Simulation summary

As2NNi2Sr2 in P-1 by r2SCAN => density of states within about 0.4 eV of the Fermi energy 0.586 states/eV per atom